baddeleyite (zirconia), substitutional Ru impurity at the Zr site, charge -3, spin 1/2, about C1 symmetry, nucleus: Ru with 4 O at 1.98 to 2.13 Å and 2 Zr at 2.68 to 2.79 Å, part of the defect and with the most spin by PBEsol on HSE06 geometries (remark: not checked against measurements; this charge is never the stable one) -> C_Q(¹⁰¹Ru) 98.3 MHz